Computed values

According to a mean-field microkinetic model on r2SCAN+rVV10//rev-vdW-DF2 (worse than guessing on published processes), Mo growth on Mo(321) by thermal ALD, half-cycle A: MoO₂Cl₂, half-cycle B: N₂H₄ (doses: 10 Pa for 2 s then 100 Pa for 10 s, with 5 s purges) (remark: this model missed its lab check; every site acts as a step edge in the model; saturation is unsure, as dense layers rebuild the surface; no growth of Mo, with solid MoN favoured; that may be false, as this functional puts deposition too far uphill; not yet steady) has a net Mo deposition per ALD cycle at 200 °C of 0.00 atoms/nm².